{"formula": "AlN", "case": "Ge replacing N, charge +2, spin 3/2, about C3v symmetry, nucleus: Ge with 4 Al at 2.40 to 2.44 Å, part of the defect and with the most spin", "xc": "r2SCAN on HSE06 geometries", "⁷³Ge NQCC (eQV_zz/h) [MHz]": 9.27, "spin-up minus spin-down electron count in the atom's Voronoi cell [electrons]": 1.383}
{"formula": "alpha-quartz SiO2", "sg": "P3221", "case": "Ge on Si's site next to N on O's site, charge 0, spin 1/2, about C1 symmetry, nucleus: Ge with 3 O at 1.73 Å and 1 N at 1.80 Å, part of the defect, 1.8 Å from the atom with the most spin", "xc": "PBEsol on HSE06 geometries", "⁷³Ge NQCC (eQV_zz/h) [MHz]": 21.0, "spin-up minus spin-down electron count in the atom's Voronoi cell [electrons]": 0.003}
{"formula": "quartz-type GeO2", "case": "oxygen divacancy, charge -1, spin 1/2, about C2 symmetry, nucleus: Ge with 2 O at 1.83 Å, with the most spin", "xc": "r2SCAN on HSE06 geometries", "⁷³Ge NQCC (eQV_zz/h) [MHz]": 36.6, "spin-up minus spin-down electron count in the atom's Voronoi cell [electrons]": 0.227}
{"formula": "beta-Si3N4", "case": "Ge replacing Si adjacent to O replacing N, charge 0, spin 1/2, on the N site with 3 Si at a mean 1.73 Å, about Cs symmetry, nucleus: Ge with 3 N at 1.84 to 1.86 Å, part of the defect and with the most spin", "xc": "HSE06", "remark": "this charge is never the stable one", "⁷³Ge NQCC (eQV_zz/h) [MHz]": 6.53, "nuclear quadrupole coupling asymmetry η": 0.32, "spin-up minus spin-down electron count in the atom's Voronoi cell [electrons]": 0.529, "integrated s spin density inside the atomic PAW sphere [electrons]": 0.145, "p contribution to the site's PAW-sphere spin magnetisation [electrons]": 0.191, "atomic d spin population ρ_d (PAW sphere) [electrons]": 0.009}
{"formula": "GaN", "case": "Ge replacing N, charge 0, spin 1/2, about C1 symmetry, nucleus: Ge with 4 Ga at 2.24 to 2.33 Å, part of the defect and with the most spin", "xc": "DD-PBE0 on HSE06 geometries", "⁷³Ge NQCC (eQV_zz/h) [MHz]": -121, "spin-up minus spin-down electron count in the atom's Voronoi cell [electrons]": 0.390}
{"formula": "HfZrO4", "sg": "Pc", "case": "Ge on Hf's site, polar orthorhombic phase, Hf and Zr in alternate (001) planes, charge -1, spin 1/2, about C1 symmetry, nucleus: Ge with 3 O at 1.85 to 1.93 Å, part of the defect and with the most spin", "xc": "HSE06", "remark": "this charge is never the stable one; the sign means little, as η is near 1", "⁷³Ge NQCC (eQV_zz/h) [MHz]": -28.8, "nuclear quadrupole coupling asymmetry η": 0.99}
{"formula": "anatase TiO2", "sg": "I41/amd", "case": "Ge on Ti's site, charge +1, spin 1/2, about Cs symmetry, nucleus: Ge with 6 O at 1.83 to 1.97 Å, part of the defect, 1.97 Å from the atom with the most spin", "xc": "PBEsol on HSE06 geometries", "⁷³Ge NQCC (eQV_zz/h) [MHz]": 11.7, "spin-up minus spin-down electron count in the atom's Voronoi cell [electrons]": -0.007}
{"formula": "hafnon (HfSiO4)", "case": "Ge replacing Hf, charge -1, spin 1/2, about C2v symmetry, nucleus: Ge with 6 O at 2.07 to 2.20 Å, part of the defect and with the most spin", "xc": "PBEsol on HSE06 geometries", "remark": "this charge is never the stable one; the sign means little, as η is near 1", "⁷³Ge NQCC (eQV_zz/h) [MHz]": -4.57}
{"formula": "corundum (Al2O3)", "case": "Ge replacing Al adjacent to a vacant O site, charge 0, spin 1/2, about C1 symmetry, nucleus: Ge with 3 O at 1.95 to 2.20 Å, part of the defect and with the most spin", "xc": "DD-PBE0 on HSE06 geometries", "⁷³Ge NQCC (eQV_zz/h) [MHz]": 57.5, "spin-up minus spin-down electron count in the atom's Voronoi cell [electrons]": 0.260}